With hybrid DFT (HSE06), we obtain for Mg3TeO6 [R-3] a theoretical electronic band gap of 5.2 eV.
With DFT (r2SCAN), we obtain for Sc2SnC MAX phase a theoretical electronic band gap of 0.0 eV.
Calculations on Pb3O2Se [Cmcm] with DFT (r2SCAN) yield a theoretical electronic band gap of 1.2 eV.
With DFT (r2SCAN), we obtain for Ta2PtBe2 [P4/mbm] a theoretical electronic band gap of 0.0 eV.
Calculations on ScOF [P4/mmm] with r2SCAN+rVV10 yield a theoretical electronic band gap of 3.0 eV.
Calculations on hexagonal antiperovskite Ba3SbN with hybrid DFT (HSE06) yield a theoretical electronic band gap of 1.4 eV.
With hybrid DFT (HSE06), we obtain for Al2VO5 [Cmcm] a theoretical electronic band gap of 2.2 eV.
Calculations on NaNb2O4(AsO4) [P21/c] with hybrid DFT (HSE06) yield a theoretical electronic band gap of 4.5 eV.
With hybrid DFT (HSE06), we obtain for Li4UO5 [I4/m] a theoretical electronic band gap of 4.0 eV.
Calculations on Ho2Te3 [Fddd] with hybrid DFT (HSE06) (remark: 4f levels left out) yield a theoretical electronic band gap of 1.2 eV.
Calculations on NbSe5 [Cmcm] with r2SCAN+D4 yield a theoretical electronic band gap of 0.0 eV.
In the lab, MgSnO3 (phase not stated) shows an optical gap of 3.38 eV (film, direct allowed, spray-deposited from 1:1 Mg:Sn solution, annealed at 500 C, Tauc plot). Calculations on ilmenite-type MgSnO3 [R-3] with DD-r2SCANH with spin-orbit coupling yield a theoretical electronic band gap of 5.9 eV.